formula & case & theory & remark & result \\
\hline
technetium–tin neutral-atom pair in isolation & unrestricted formalism, lowest electronic state obtained & scalar-relativistic CCSD(T) & unlike r2SCAN's & net number of unpaired electrons at 1.5 Å 1 \\
boron–molybdenum neutral-atom pair in isolation & unrestricted formalism, lowest electronic state obtained & scalar-relativistic LDA & unlike r2SCAN's & net number of unpaired electrons at 0.9 Å 1; net number of unpaired electrons at 1.2 Å 1; net number of unpaired electrons at 1.6 Å 1 \\
zinc–iridium neutral-atom pair in isolation & unrestricted formalism, lowest electronic state obtained & scalar-relativistic r2SCAN & - & net number of unpaired electrons at 0.35 Å 1; net number of unpaired electrons at 0.4 Å 1; net number of unpaired electrons at 0.45 Å 1; net number of unpaired electrons at 0.5 Å 1; net number of unpaired electrons at 0.6 Å 1; net number of unpaired electrons at 0.7 Å 1 \\
an isolated pair of neutral P and Ti atoms & lowest electronic state found, spin-unrestricted & scalar-relativistic ωB97M-V & unlike r2SCAN's & net number of unpaired electrons at 1.1 Å 1; net number of unpaired electrons at 1.4 Å 1; net number of unpaired electrons at 1.5 Å 1 \\
an isolated pair of neutral V and Y atoms & lowest electronic state found, spin-unrestricted & scalar-relativistic r2SCAN & spin-contaminated, so the true ground state's may differ & net number of unpaired electrons at 1.2 Å 0.00; net number of unpaired electrons at 1.3 Å 0.00; net number of unpaired electrons at 1.4 Å 0.00; net number of unpaired electrons at 1.5 Å 0.00; net number of unpaired electrons at 1.6 Å 0.00; net number of unpaired electrons at 2 Å 2 \\
silicon–strontium neutral-atom pair in isolation & unrestricted formalism, lowest electronic state obtained & scalar-relativistic r2SCAN & - & net number of unpaired electrons at 1.1 Å 0.00; net number of unpaired electrons at 1.2 Å 0.00; net number of unpaired electrons at 1.3 Å 0.00; net number of unpaired electrons at 1.4 Å 0.00; net number of unpaired electrons at 1.5 Å 0.00; net number of unpaired electrons at 1.6 Å 0.00 \\
indium–osmium neutral-atom pair in isolation & unrestricted formalism, lowest electronic state obtained & scalar-relativistic r2SCAN & - & net number of unpaired electrons at 1.8 Å 3; net number of unpaired electrons at 2 Å 3; net number of unpaired electrons at 2.2 Å 3; net number of unpaired electrons at 2.4 Å 3 \\
rhodium–xenon neutral-atom pair in isolation & unrestricted formalism, lowest electronic state obtained & scalar-relativistic Hartree-Fock & unlike r2SCAN's & net number of unpaired electrons at 0.35 Å 3; net number of unpaired electrons at 0.4 Å 3; net number of unpaired electrons at 0.45 Å 3; net number of unpaired electrons at 2.4 Å 3; net number of unpaired electrons at 2.6 Å 3 \\
an isolated pair of neutral Rb and Os atoms & lowest electronic state found, spin-unrestricted & scalar-relativistic r2SCAN & - & net number of unpaired electrons at 2.4 Å 3; net number of unpaired electrons at 2.6 Å 3 \\
selenium–barium neutral-atom pair in isolation & unrestricted formalism, lowest electronic state obtained & scalar-relativistic LDA & unlike r2SCAN's & net number of unpaired electrons at 1.4 Å 0.00 \\
an isolated pair of neutral Be and Sc atoms & lowest electronic state found, spin-unrestricted & scalar-relativistic r2SCAN & - & net number of unpaired electrons at 0.3 Å 1; net number of unpaired electrons at 0.35 Å 1; net number of unpaired electrons at 0.4 Å 1; net number of unpaired electrons at 0.45 Å 1; net number of unpaired electrons at 0.5 Å 1; net number of unpaired electrons at 0.6 Å 1 \\
cobalt–xenon neutral-atom pair in isolation & unrestricted formalism, lowest electronic state obtained & scalar-relativistic r2SCAN & - & net number of unpaired electrons at 2.4 Å 3; net number of unpaired electrons at 2.6 Å 3; net number of unpaired electrons at 2.8 Å 3 \\
magnesium–sulfur neutral-atom pair in isolation & unrestricted formalism, lowest electronic state obtained & scalar-relativistic r2SCAN & - & net number of unpaired electrons at 2 Å 0.00 \\
an isolated pair of neutral Mn and Zr atoms & lowest electronic state found, spin-unrestricted & scalar-relativistic r2SCAN & - & net number of unpaired electrons at 0.25 Å 1; net number of unpaired electrons at 0.3 Å 3; net number of unpaired electrons at 0.35 Å 3; net number of unpaired electrons at 0.4 Å 3; net number of unpaired electrons at 0.45 Å 3; net number of unpaired electrons at 0.5 Å 1 \\
an isolated pair of neutral Mg and Rb atoms & lowest electronic state found, spin-unrestricted & scalar-relativistic r2SCAN & - & net number of unpaired electrons at 3 Å 1; net number of unpaired electrons at 3.25 Å 1; net number of unpaired electrons at 3.5 Å 1 \\
technetium–tellurium neutral-atom pair in isolation & unrestricted formalism, lowest electronic state obtained & scalar-relativistic ωB97M-V & unlike r2SCAN's & net number of unpaired electrons at 1.8 Å 3 \\